Q: What does ωB97M-V//r2SCAN+rVV10 with a CCSD(T) cluster correction give for the ligand transfer F* + CF3COOH → CF3COO* + HF, which hands CF3COO to a top Si atom (originally bonded to 3 O and 1 F) on α-cristobalite SiO2(101) with 4.9 F per nm² (1.63 nm² cell) (remark: r2SCAN+rVV10 missed its lab check on barriers)?
A: The ΔE‡ relative to the adsorbed state is 1.39 eV, the energy of the TS referenced to the separated reactants is 0.89 eV, the reverse barrier from the adsorbed products is 0.18 eV and the effective activation energy E$_{a}$,eff (largest uphill climb from any state to a later one, desorption included) is 1.39 eV.